DFT results

When Sr substituting for Ba in LiBaP (P-6m2) (1 in 8) is calculated with SevenNet-0 (machine-learned potential), the substitution energy is 0.07 eV.

When Fe9PtPdNi (Amm2, no. 38) is calculated with hybrid DFT (HSE06), the largest spin moment on one atom is 3.258 μB.

We ran hybrid DFT (HSE06) on Sn3SiGe4C8 (Fmm2) and found that its volume is 13.0 Å³ per atom.

We ran HISS on Ta at the Hf position (Ta_Hf) in HfCrSi (Pnma, no. 62) (1 of 8 replaced) and found that its density of states within about 0.4 eV of the Fermi level is 0.282 states/eV per atom.

We ran hybrid DFT (HSE06) on the Pd5Cu4 (1 0 1) surface (I4/mmm, no. 139) (6.7 Å slab) and found that its density of states within about 0.2 eV of the Fermi level is 0.393 states/eV per atom.

We ran hybrid DFT (HSE06) on a (110) thin film of Ta5W4Ru (film thickness ~9 Å) and found that its density of states within about 0.2 eV of the Fermi level is 0.619 states/eV per atom.

We ran HSEsol+SOC on Sr2TeBr2 (R-3m) and found that its calculated band gap is 3.35 eV.

We ran DFT (PBEsol) on a neutral Ta-site vacancy (V_Ta) (site 2 of 3) in TiTa5C3 (R3, no. 146) (calculated in a cell of 36 atoms) and found that its density of states within about 0.4 eV of the Fermi level is 0.541 states/eV per atom.

We ran DFT (r2SCAN) on Ba2SrPbO5 (P-42m, no. 111) and found that its volume is 20.3 Å³ per atom.

We ran DFT (r2SCAN) on Be2SSe (P-4m2, no. 115) and found that its lattice constant a is 3.547 Å and its lattice constant c is 5.013 Å.

When a neutral Zr-site vacancy (V_Zr) in YZrSb (I4/mmm, no. 139) (calculated in a cell of 30 atoms) is calculated with DFT (PBEsol), the density of states within about 0.4 eV of the Fermi level is 0.927 states/eV per atom.

We ran r2SCAN+SOC on In3Se2S2 (C2/m) and found that its calculated band gap is 0.00 eV.